Calculated properties

1. amorphous InGaZnO4 (cooled at 270 K/ps), O atom (bonded to 1 In and 2 Ga at 1.82 to 2.15 Å), defect-free, quenched sample 8: r2SCAN with semicore states (remark: such values missed their lab check; a learned potential made the glass) NQCC C_Q for ¹⁷O 4.63 MHz
2. amorphous InGaZnO_x (In/Ga/Zn molar ratio 1/3/2), O atom (bonded to 2 Ga and 1 Zn; to 1 In, 1 Ga and 1 Zn without the defect; 3.68 Å from the defect) at interstitial H (charge -1; as a hydroxyl; nearest metals Ga at 2.4 Å, Ga at 2.4 Å, In at 2.6 Å, In at 2.6 Å and Ga at 3.0 Å): LAK on r2SCAN geometries (remark: such values missed their lab check; a learned potential made the glass; it may ionize in a larger cell; metals trap two of the electrons, and in HSE06 such forms are almost never as stable as charge +1; the sign means little, as η is near 1) NQCC C_Q for ¹⁷O -5.43 MHz
3. amorphous InGaZnO_x (In/Ga/Zn molar ratio 2/2/1), O atom (bonded to 3 In and 1 Ga at 1.84 to 2.34 Å), pristine, quenched model 7: LAK on r2SCAN geometries (remark: such values missed their lab check; a learned potential made the glass) NQCC C_Q for ¹⁷O -2.24 MHz
4. amorphous In-Ga-Zn oxide (In:Ga:Zn = 2:1:1), O atom (neighbours Zn at 1.92 Å (which has 4 O), Zn at 2.08 Å (4 O), In at 2.14 Å (5 O), In at 2.15 Å (5 O); 3.33 Å from the defect) at an O vacancy (charge +2; the missing O was bonded to 3 In and 1 Zn; nearest metals Zn at 2.1 Å, In at 2.2 Å, In at 2.8 Å, In at 2.9 Å and Ga at 3.1 Å): r2SCAN (remark: such values missed their lab check; a learned potential made the glass; includes a lasting rearrangement of the glass) NQCC C_Q for ¹⁷O 2.19 MHz, ηQ 0.64
5. In2O3 (amorphous), O atom (bonded to 4 In; 2.82 Å from the defect) at interstitial H (charge -1; as H on metal; nearest metals In at 1.8 Å, In at 1.9 Å, In at 3.2 Å, In at 3.3 Å and In at 3.4 Å): r2SCAN (remark: such values missed their lab check; a learned potential made the glass; usually not the lowest form at this charge; includes a lasting rearrangement of the glass) NQCC C_Q for ¹⁷O 3.78 MHz, ηQ 0.55
6. amorphous InGaZnO_x (In/Ga/Zn molar ratio 1/3/6), O atom (bonded to 3 Zn at 1.86 to 1.92 Å) (the lower in coupling of 2 such), pristine, quenched model 1: r2SCAN with semicore states (remark: such values missed their lab check; a learned potential made the glass) NQCC C_Q for ¹⁷O 3.58 MHz
7. amorphous In-Ga oxide (In:Ga = 3:1), O atom (bonded to 3 In; 2.81 Å from the defect) at interstitial H (charge -1; as H on metal; nearest metals In at 1.8 Å, In at 1.9 Å, Ga at 2.8 Å, Ga at 3.2 Å and In at 3.5 Å): HSE06 on r2SCAN geometries (remark: such values missed their lab check; a learned potential made the glass; usually not the lowest form at this charge) NQCC C_Q for ¹⁷O 5.66 MHz
8. amorphous InGaZnO_x (In/Ga/Zn molar ratio 1/1/2), O atom (bonded to 1 In, 1 Ga and 2 Zn at 1.89 to 2.15 Å), pristine, quenched model 5: r2SCAN with semicore states (remark: such values missed their lab check; a learned potential made the glass) NQCC C_Q for ¹⁷O -3.03 MHz
9. amorphous Ga-Zn oxide (Ga:Zn = 1:2), O atom (bonded to 1 Ga and 2 Zn at 1.84 to 1.96 Å), defect-free, quenched sample 2: HSE06 on r2SCAN geometries (remark: such values missed their lab check; a learned potential made the glass) NQCC C_Q for ¹⁷O 2.91 MHz